First-principles data

formula, symmetry, case, functional, result
AlTlSb2, #115, -, SevenNet-l3i5 (machine-learned potential), bulk modulus 37 GPa
ordered W0.25Mo0.75, #166, "ε_[1-100] = +1.2%, uniaxial", PET-MAD-S 1.6 (machine-learned potential), "energy relative to the unstrained cell 1.859 meV/atom; uniaxial stress, positive in tension 3.110 GPa"